Simulation summary

compound & theory & remark & formation energy (against Mo(s), HCl(g), H2O(g) and H2(g)) [eV] \\
\hline
Mo(OH)Cl4/MoSi2(10-11) (hexagonal phase, Si termination) & RPBE//rev-vdW-DF2 & the same calculation in rev-vdW-DF2 missed its lab check; the surface itself rearranges & -1.94 \\